| formula | space group | system | theory | remark | result |
|---|---|---|---|---|---|
| dimerized Si(100) slab (2×1 reconstruction, one terminal H per dimer atom) | - | band of the scissor of CH2 bonded to two C (mixed with the antisymmetric deformation of CH3 bonded to O; one mode per cell) at the reacting site after the step Si-H* + Si(nPr)(OMe)3 → Si-Si(nPr)(OMe)2* + MeOH, simulation cell of 1.2 nm² | r2SCAN+rVV10 | not checked against measurements; this method's intensities are noisy on Si and Ge, and weak ones by twofold or more; the product may have lower forms | IR intensity per cell from the dynamic dipole normal to the surface 0.5 km/mol |
| adsorbate-free m-HfO$_2$($\bar{1}$11) | - | etch step NF3(g) → F (on 1 Hf) + NF2 (on 1 Hf) (NF3 breaking its N-F bond), cell area 1.31 nm² | r2SCAN+rVV10 | not checked against measurements | E$_a$ from the adsorbed state 0.32 eV; E$_{TS}$ relative to the separated reactants -0.17 eV; energy barrier for the back reaction 0.91 eV; overall energy barrier (largest energy rise from any state to any later state) 0.32 eV |
| α-phase Al$_2$O$_3$(0001) surface after hydroxylation, with an areal density of bridging OH of 15.3 nm⁻² | - | reaction O-H* + Ru(EtCp)(dmpd) → O-Ru(EtCp)* + Hdmpd (first ligand exchange; dmpd = 2,4-dimethylpentadienyl), surface supercell of 1.37 nm² | rev-vdW-DF2//r2SCAN+rVV10 | r2SCAN+rVV10 missed its lab check on barriers; a higher saddle may lie on the way; a lower path may exist; includes a rearrangement after desorption; the saddle covers only part of the step | overall barrier height, largest energy difference between any state and a later, higher one, counting desorption 2.88 eV |
| the reaction Ta(NH)Br3* → Ta(HBr)NBr2* on N-terminated ε-TaN(10-11) | - | - | harmonic transition-state theory on optB88-vdW//rev-vdW-DF2 | the same calculation in rev-vdW-DF2 missed its lab check on barriers; only an estimate, as no saddle converged | log₁₀ of the forward rate constant k$_f$ (s⁻¹) at 200 °C -8.8; log₁₀ of the forward rate constant k$_f$ (s⁻¹) at 300 °C -4.9; log₁₀ of the forward rate constant k$_f$ (s⁻¹) at 400 °C -2.2; common logarithm of the rate constant of the back reaction in s⁻¹ at 300 °C 7.4 |
| N$_2$H$_4$* → 2 NH$_2$* on acac-precovered Ru(0001) (2.5 acac/nm²) | - | 1.59 nm² cell, acac: acetylacetonate | harmonic transition-state theory on RPBE//rev-vdW-DF2 | any barrier to entering the layer is left out | log10(reaction probability per collision from the gas) at 300 °C, site blocking by the layer ignored -1.3 |
| amorphous Si$_3$N$_4$ film surface with NH$_2$ and NH site densities of 4.3 and 4.3 nm⁻², respectively | - | reaction N-H* + RuCpEt(CO)2 → N-RuEt(CO)2* + CpH (RuCpEt(CO)2 = dicarbonyl(cyclopentadienyl)(ethyl)ruthenium), A = 1.16 nm², P = 10 Pa | transition-state theory on r2SCAN+rVV10 | not checked against measurements; its edge-sharing tetrahedra may be unusually reactive; one patch of a glass that a learned potential made; the slab has a lower form | k$_B$ T² d ln k$_{des}$/dT for the gaseous product at 250 °C 0.55 eV; log10 of the frequency factor for desorption of the gaseous product in s⁻¹ at 250 °C 17.0; 250 °C desorption rate constant of the gaseous product, as log10(k/s⁻¹) 11.6 |
| Si-terminated (210) surface of TiSi (indexed with b < c < a) with a layer of adsorbed F atoms | - | A = 0.97 nm² | r2SCAN+rVV10//rev-vdW-DF2 | not checked against measurements; lies above a mixture of thinner and denser layers in rev-vdW-DF2 | mean energy of formation per adsorbate from F$_2$(g) at 6.2 per nm² -4.08 eV; mean energy of formation per adsorbate from F$_2$(g) at 8.2 per nm² -4.02 eV; mean energy of formation per adsorbate from F$_2$(g) at 10.3 per nm² -3.98 eV; mean energy of formation per adsorbate from F$_2$(g) at 12.3 per nm² -3.97 eV |
| cubic Y$_2$O$_3$ | Ia$\bar{3}$ | Zn$_\text{i}$ defect | DD-RSH-CAM | a lower state may be missing; the host's gap may be too wide; this method missed its lab check | (0/+2) charge transition level above the VBM 5.58 eV; (0/+2) charge transition level below the CBM 1.50 eV |
| quartz (SiO$_2$) | P3$_2$21 | Al$_\text{Si}$–Va$_\text{O}$ center, charge 0, spin 1/2, about C1 symmetry, nucleus: O with 1 Si at 1.60 Å and 1 Al at 1.68 Å, 3.35 Å from the atom with the most spin | PBEsol on HSE06 geometries | this charge is never the stable one | ¹⁷O hyperfine coupling (A$_{xx}$ + A$_{yy}$ + A$_{zz}$)/3 -22.3 MHz; A$_{dip}$(¹⁷O) (A∥ = A$_{iso}$ + 2A_dip) -5.36 MHz; ¹⁷O NQCC -3.50 MHz; Voronoi spin population of the atom 0.038 electrons |
| reaction Hf(N(CH3)2)3N* → Hf(N(CH3)2)2N* + N(CH3)2* on Hf/N-terminated HfN(100) | - | - | rev-vdW-DF2 | this method missed its lab check; the program warned about an electronic state | transition-state energy relative to the adsorbed reactant 1.13 eV |
| surface reaction AlH$_2$I* → AlHI* + H* on the Al-terminated γ-TiAl(110) surface | - | - | rev-vdW-DF2 | this method puts whole depositions too far uphill; a bond is so stretched that an adsorbate may be little more than its pieces | reaction energy E$_{rxn}$, non-interacting separate adsorbates -0.28 eV |
| amorphous In-Ga-Zn oxide (In:Ga:Zn = 1:2:1) | - | In atom (neighbours O at 2.18, 2.19, 2.20, 2.21, 2.24 and 2.27 Å; nearest metal Ga at 2.98 Å; 5.17 Å from the defect) at an O vacancy (charge +1; the missing O was bonded to 1 In and 2 Ga; nearest metals Ga at 1.8 Å, Ga at 2.3 Å, In at 3.3 Å, In at 3.3 Å and Ga at 3.5 Å) | r2SCAN | not checked against measurements; a learned potential made the glass; this method's Ga and In couplings were 30 to 70% too small in two measured radicals; the isotropic part lacks core polarization; this form is never the stable one in HSE06 | Fermi contact term for ¹¹⁵In 51.8 MHz; principal hyperfine parameter A$_{ii}$ of ¹¹⁵In (smallest in magnitude) 50.9 MHz; principal hyperfine parameter A$_{ii}$ of ¹¹⁵In (second largest in magnitude) 51.1 MHz; A$_{max}$(¹¹⁵In) (hyperfine principal value of largest magnitude) 53.3 MHz |